Calculated properties

crystal & case & functional & closest bonding distance of adsorbate Si to surface Ru [Å] & largest-magnitude change in Si-F bond length on adsorption (signed) [Å] \\
\hline
SiF2/Ru(0001), clean surface & adsorbed without dissociation, 0.99/nm² & r2SCAN+rVV10 & 2.36 & 0.024 \\